Computed values

compound  space group  system  functional  density of states within about 0.2 eV of the Fermi energy [states/eV per atom]  average Fermi velocity [10⁵ m/s]  strain energy [meV atom⁻¹]  half-trace of the in-plane stress tensor (compression negative) [GPa]
HfNiP  P-6m2, no. 187  under biaxial strain of +2.4% in the (0001) plane  r2SCAN+SOC  0.536  4.252  20.11  9.055